Calculated properties

crystal	symmetry	method	result
NbGaSb	P4/nmm	r²SCAN	plasma energy ħω_p 3.80 eV; rms electron group velocity at E_F 5.02 ×10⁵ m/s; electrical resistivity times electron MFP 17.8 ×10⁻¹⁶ Ω m²; minimum plasma energy ħω_p 2.08 eV; maximum plasma frequency 4.42 eV; resistivity × MFP along the best axis 13.4 ×10⁻¹⁶ Ω m²
YF3 (yttrium fluoride)	P63/m, no. 176	r²SCAN	ab-plane effective electron mass 2.0 m_e; electron effective mass m_e* along the c direction 2.2 m_e